First-principles data

formula  space group  system  functional  formation energy [eV/atom]
CaNdSc4O8  No. 14  -  r²SCAN  -3.63
Sn3O4F4  No. 14  -  r²SCAN+rVV10  -2.26
Cu(HSO4)2  No. 14  -  r²SCAN+U+rVV10  -1.28
TaWPt2  No. 119  -  r²SCAN  -0.26
infinite-layer CaCuO2  -  -  HSE  -1.84
La4CuGaAs2F2  No. 194  -  r²SCAN  -2.07
Ba2Al2SnGeN6  No. 4  -  HSE  -0.73
YRhGe2  No. 63  -  r²SCAN  -0.84
orthorhombic perovskite SrRhO3  -  -  r²SCAN  -1.84
W4O13  No. 1  -  r²SCAN  -2.16
KCoGa5  No. 63  -  r²SCAN+rVV10  -0.08
Li2CdSnS4  No. 20  -  r²SCAN+rVV10  -0.97
GaRh3Se6  No. 141  -  r²SCAN  -0.55
SrGa2Br6  No. 146  -  vdW-DF-cx  -1.20
Re2O5F  No. 123  -  r²SCAN  -1.86
Pb2MgZn7Sn2O8  P1  no spin  r²SCAN+rVV10  -1.34